{"compound": "CrTi₈", "space_group": "I4/mmm", "method": "PBEsol+DMFT", "largest persistent d-electron local moment in the paramagnet [μ_B]": 0.352, "largest unscreened (instantaneous) d-shell local moment [μ_B]": 2.001, "quasiparticle mass renormalisation": 1.288}
{"compound": "La2RhIn4Pb2", "space_group": "I4/mmm", "method": "PBEsol", "heat of formation [eV atom⁻¹]": -0.53}
{"compound": "Pb₂SnFeO₆", "space_group": "R3̄", "system": "R3̄ atomic arrangement with 100% mixed pairs", "method": "r2SCAN", "remark": "doubtful: it includes the strain energy of another functional's geometry", "energy per atom referenced to the R3 atomic arrangement [meV/atom]": 0.038}
{"compound": "cubic NbSrO₃", "system": "(111) plane strained biaxially by -0.8%", "method": "PBEsol", "average DOS within approximately ±0.2 eV of the Fermi level [states/eV per atom]": 0.232, "ΔE vs. the undeformed cell [meV/atom]": 1.450, "mean biaxial stress (tension positive) [GPa]": -2.060}